DFT results

r²SCAN+rVV10 predicts that orthorhombic CsAsSe6 (space group Pmn21) has a mass density of 4.22 g cm⁻³, an E_hull (compound itself excluded from the hull) of 75 meV atom⁻¹ and a cohesive energy of the solid of 2.82 eV per atom. GW (G0W0 from r²SCAN) predicts that rhombohedral AcTlTe2 (space group R-3m) (start: r²SCAN) has a theoretical energy gap of 2.11 eV. HSE predicts that trigonal IrPt2RbSe6 (space group P-31m) has a theoretical smallest direct band-gap energy Eg,dir of 2.13 eV. r²SCAN+rVV10 predicts that HoAlTeO6 (space group P312) (remark: 4f levels left out) has a theoretical energy gap of 4.30 eV. HSE gives monoclinic Sn3Br4F8 (space group P21/c) a theoretical energy gap of 2.79 eV. r²SCAN+rVV10 gives monoclinic BC35N2 (space group Cm) a mean atomic volume of 8.8 Å³/atom. HSE predicts that monoclinic GaInBiLaO6 (space group Pc) has a ΔHf of -2.03 eV per atom. HSE predicts that Ca2GaAlO5 (space group Pnma) has a ΔHf of -2.79 eV per atom. r²SCAN+rVV10 gives rhombohedral InDyS2 (space group R-3m) a modulus of rigidity of 28 GPa and a Young's modulus (Y) of 70 GPa. r²SCAN+rVV10 gives trigonal V2Ga16O29 (space group P321) a net magnetic moment μ of 0.00 μ_B/atom. r²SCAN0 gives BaPd7ClF15 (space group Pm) a mean atomic volume of 15.0 Å³/atom. GGA-PBEsol gives tetragonal GaOsMo5Si (space group P4mm) a ΔHf of -0.06 eV per atom.